Computed values

When a tin substitutional on titanium (site 1 of 2) in tetragonal HfTi$_2$NbN$_4$ in P4mm (substitution level 1/8) is calculated with DFT-PBEsol, the lattice parameter a is 3.100 angstrom, the c is 8.680 angstrom, the average distance from the impurity site to the 6 nearest atoms is 2.180 angstrom and the change in cell volume per atom is 2.066 %. When orthorhombic CsHg$_2$InSe$_4$ in I222 is calculated with DFT-PBEsol, the average volume per atom is 32.9 Å³/atom. We ran DFT-HSE06 on a neutral strontium-site vacancy (12-fold site) in trigonal Sr$_3$P$_2$ in P$\bar{3}$m1 (30 atoms/cell) (remark: doubtful: the moment doesn't fit the electron count, so bands are partly filled on this k-mesh) and found that its calculated largest gap near E$_F$ is 0.937 eV, its calculated electronic gap between occupied and empty levels is 0.000 eV, its total magnetic moment per cell is 1.5 μB and its maximum atom-resolved spin moment is 0.116 μB. We ran DFT-r2SCAN on a neutral chlorine-site vacancy in tetragonal Ba$_3$InSe$_4$Cl in I4/mcm (36 atoms/cell) (remark: doubtful: the cell's symmetry or starting geometry may have kept it from a lower structure) and found that its total magnetic moment per cell is 0.251 μB and its maximum atom-resolved spin moment is 0.009 μB. We ran PBEsol+DMFT on an iron substitutional on cobalt (9-fold site) in orthorhombic Y$_6$Co$_2$Zn in Immm (substitution level 1/8) and found that its maximum PM-phase persistent d-shell moment is 0.979 μB and its instantaneous d-shell moment (maximum over sites) is 1.973 μB. When Sc3BiSeS5 in P21/m is calculated with PET-OMat-S (machine-learned potential), the average volume per atom is 21.7 Å³/atom. We ran DFT-r2SCAN on a lanthanum substitutional on calcium in hexagonal CaCo$_3$B$_2$ in P6/mmm (substitution level 1/6) and found that its average DOS within approximately ±0.4 eV of the Fermi level is 0.398 states/eV per atom. When an aluminum substitutional on gallium in orthorhombic ZrAuGaSn in Pmmm (substitution level 1/8) is calculated with DFT-r2SCAN, the substitution energy E$_{sub}$ is -0.11 eV. When Tl4InI5 in Immm is calculated with DFT-HSE06, the calculated energy band gap is 2.45 eV. When a 2D form of monoclinic WSTe in Pm (layer number N = 1) is calculated with WC, the ionization potential (IP) is 5.02 eV. When a neutral H interstitial in V3Co13 in Amm2 (32-atom cell) is calculated with DFT-PBEsol (remark: doubtful), the average DOS within approximately ±0.4 eV of the Fermi level is 1.234 states/eV per atom, the total magnetic moment per cell is 20.07 μB and the maximum atom-resolved spin moment is 1.393 μB. We ran DFT-r2SCAN on an yttrium substitutional on hafnium in polar orthorhombic HfO$_2$ in Pca2$_1$ (12.5% Y doping) and found that its lattice parameter a is 5.241 angstrom, its b is 5.105 angstrom, its c is 5.128 angstrom, its average distance from the impurity site to the 7 nearest atoms is 2.293 angstrom and its change in cell volume per atom is 2.745 %. When cubic Ni$_2$In$_3$Sn in Pn$\bar{3}$m is calculated with SevenNet-l3i5 (machine-learned potential), the K$_0$ is 78 GPa. When a gold substitutional on copper in monoclinic Pd$_6$CuAs in C2/m (substitution level 1/4) is calculated with DFT-r2SCAN, the substitution energy E$_{sub}$ is 0.94 eV. We ran DFT-HSE06 on a gallium substitutional on silicon (site 1 of 2) in monoclinic TaSiC$_2$ in Cm (substitution level 1/12) and found that its average DOS within approximately ±0.4 eV of the Fermi level is 0.239 states/eV per atom. We ran DFT-PBEsol on CrPt5P in P4/mmm and found that its average DOS within approximately ±0.4 eV of the Fermi level is 0.732 states/eV per atom, its DOS spin polarization near E$_F$ is 70.46 % and its maximum atom-resolved spin moment is 3.023 μB.